Simulation summary

When Ba5NbN4F2 (Amm2) is calculated with r2SCAN, the hole mass (along b) is 1.6 m_e, the hole mass (along c) is 4.3 m_e and the hole mass (along a) is 15 m_e. When KNiAl2(PO4)3·2H2O (C2/c) (at 300 K) is calculated with r²SCAN+U, the four phonon percent of heat carrying phonons scattering is 18. We ran HSE06 on the Si–Mg complex (SiAl–MgAl) in rhombohedral LaAlO3 (R-3c) (remark: a level of Mg_Al–Si_Al may be missing) and found that its transition level above valence band (+2/+1) is 0.11 eV, its transition level below conduction band (+2/+1) is 5.35 eV, its transition level above valence band (+1/0) is 0.20 eV and its transition level below conduction band (+1/0) is 5.26 eV. When P42/mnm TiO2(110) on Fddd BaAu2P4(001) is calculated with r²SCAN+rVV10 with HSE06 band edges, the valence offset (film less substrate) is -2.75 eV and the conduction offset (film less substrate) is -0.13 eV. We ran r²SCAN+rVV10 on a-GeTeSe (atomic ratio Ge:Te:Se = 7:20:73) and found that its formation energy is 0.022 eV/atom. We ran r2SCAN on the 193Ir Mössbauer spectrum of Sr2IrCu3Ge4 (P-4m2) and found that its quadrupole splitting (Ir) is -0.94 mm/s, its field gradient Vzz (Ir) is -6.08 ×10²¹ V/m² and its field gradient's asymmetry (Ir) is 0.00. When Rb6ReP4 (P63mc) is calculated with r²SCAN+rVV10, the volume is 34.8 Å³/atom. When K6OBr3 (R-3c) is calculated with r²SCAN+rVV10, the electrons per atom (filled shells, K 3p) is 5.9, the band centre from the valence band top (filled shells, K 3p) is -15.46 eV, the electrons per atom (filled shells, O 2p) is 5.4, the band centre from the valence band top (filled shells, O 2p) is -1.78 eV, the electrons per atom (filled shells, Br 4p) is 5.7 and the band centre from the valence band top (filled shells, Br 4p) is -4.99 eV. When the 197Au Mössbauer spectrum of MgAg4Au4 (I4/mmm) is calculated with r2SCAN, the quadrupole splitting (Au) is 0.47 mm/s, the field gradient Vzz (Au) is 4.24 ×10²¹ V/m² and the field gradient's asymmetry (Au) is 0.54. We ran HSE06 on KRuBr5 (P-1) and found that its computed band gap is 1.27 eV. When Ir2CrGe (I4/mmm) is calculated with r²SCAN + SOC, the orbital moments (spins along c, Ge) is 0.001 μB and the orbital moments (spins along a, Ge) is 0.002 μB. We ran r2SCAN on Y2AuSn (P21/m) and found that its field gradient Vzz (Au) is 14.5 ×10²¹ V/m², its field gradient's asymmetry (Au) is 0.72, its quadrupole coupling size (Au) is 192 MHz and its highest NQR line (Au) is 104 MHz. We ran HSE06 on interstitial W in galena (PbS) (Fm-3m) and found that its transition level above valence band (+5/+4) is 0.04 eV, its transition level below conduction band (+5/+4) is 0.77 eV, its transition level above valence band (+4/+3) is 0.74 eV and its transition level below conduction band (+4/+3) is 0.07 eV. We ran r2SCAN on the 197Au Mössbauer spectrum of CrMnCuAu (I-4m2) and found that its quadrupole splitting (Au) is -0.36 mm/s, its field gradient Vzz (Au) is -3.40 ×10²¹ V/m² and its field gradient's asymmetry (Au) is 0.00. When RbHgPd2F8 (P-1) is calculated with r2SCAN, the quadrupole coupling size (Hg) is 175 MHz and the highest NQR line (Hg) is 94.5 MHz. We ran r2SCAN on the 193Ir Mössbauer resonance in Ca2Ir (C2/m) and found that its quadrupole splitting (Ir) is 0.86 mm/s, its field gradient Vzz (Ir) is 5.19 ×10²¹ V/m² and its field gradient's asymmetry (Ir) is 0.68. When the 193Ir Mössbauer spectrum of BaIr2 (P6/mmm) is calculated with r2SCAN, the quadrupole splitting (Ir) is 2.69 mm/s, the field gradient Vzz (Ir) is 16.2 ×10²¹ V/m² and the field gradient's asymmetry (Ir) is 0.67. We ran HSE06 + SOC on Ba3SnP3 (P21/c) and found that its undoped conductivity over relaxation time (600 K) is 1.3e-05 ×10¹⁸ per Ω m s. We ran r²SCAN+rVV10 on Sr8IrAu2 (C2/m) and found that its field gradient Vzz (Ir) is 3.98 ×10²¹ V/m², its field gradient's asymmetry (Ir) is 0.84, its quadrupole coupling size (Ir) is 78.5 MHz, its highest NQR line (Ir) is 43.6 MHz, its field gradient Vzz (Au) is -4.29 ×10²¹ V/m² and its field gradient's asymmetry (Au) is 0.26. When the 193Ir Mössbauer resonance in TiTaIrPt (I-4m2) is calculated with r2SCAN, the quadrupole splitting (Ir) is -0.93 mm/s, the field gradient Vzz (Ir) is -6.03 ×10²¹ V/m² and the field gradient's asymmetry (Ir) is 0.00. We ran r²SCAN+rVV10 on La6IrBr10 (P-1) and found that its nearest neighbours (La–Ir) is 2.76 Å and its nearest neighbours (La–Br) is 2.94 Å. When the O vacancy (VO) in RbBaScSi3O9 (P21/c) (crystallographic site 4e, x/a = 0.1, y/b = 0.71, z/c = 0.0) is calculated with r²SCAN with HSE06 band edges (remark: further charges may be stable), the zero phonon line (hole capture at charge 0) is 3.36 eV. When amorphous SiO2 covered by MoZr is calculated with r2SCAN (remark: a learned potential made the glass), the unrelaxed work of separation is 2.133 J/m². We ran r2SCAN on CrRuIr4 (C2/m) and found that its field gradient's asymmetry (Ru) is 0.20. When Sc4Ir7Si6 (Im-3m) is calculated with r2SCAN, the lowest plasmon is 19.83 eV. We ran r2SCAN on ScIr2Zn (P4/mmm) and found that its field gradient Vzz (Ir) is -13.5 ×10²¹ V/m² and its field gradient's asymmetry (Ir) is 0.95. We ran r2SCAN on Y5Rh4Pt (P4/mmm) and found that its field gradient Vzz (Pt) is -3.13 ×10²¹ V/m² and its field gradient's asymmetry (Pt) is 0.00. When Cr2MnFe (Pmmm) is calculated with r²SCAN + SOC, the orbital moments (spins along c, Mn) is 0.014 μB and the orbital moments (spins along a, Mn) is 0.011 μB. When amorphous TiO2 on Ge is calculated with r2SCAN (remark: a learned potential made the glass; this method failed its lab check), the insulator density is 3.211 g/cm³ and the insulator's optical permittivity is 4.547. When F replacing O (F(O)) in shcherbinaite (V2O5) (crystallographic site 4e, x/a = 0.25, y/b = 0.1, z/c = 0.49) is calculated with DD-RSH-CAM (remark: further charges may be stable), the transition level above valence band (+1/0) is 2.20 eV and the transition level below conduction band (+1/0) is 2.67 eV. We ran r2SCAN on CaRuIrAs2 (I-4m2) and found that its quadrupole coupling size (Ru) is 8.86 MHz, its highest NQR line (Ru) is 2.66 MHz, its field gradient Vzz (Ir) is 10.8 ×10²¹ V/m², its field gradient's asymmetry (Ir) is 0.00, its quadrupole coupling size (Ir) is 212 MHz and its highest NQR line (Ir) is 106 MHz. We ran HSE06 + SOC on free carriers (electrons) in LaInF6 (Fm-3m) and found that its Seebeck coefficient at 300 K (doping 1e+18 per cm³) is -445 μV/K, its Seebeck coefficient at 300 K (doping 1e+19 per cm³) is -251 μV/K, its Seebeck coefficient at 300 K (doping 1e+20 per cm³) is -91 μV/K and its Seebeck coefficient at 300 K (doping 1e+21 per cm³) is -21 μV/K.